Computed values

According to HSE06, MgPb4Se4S (I4, tetragonal) (remark: doubtful: it includes the strain energy of another functional's geometry) has a mixing energy relative to Pb4MgS5 and Pb4MgSe5 in the I4 structure of -3.848 meV per atom.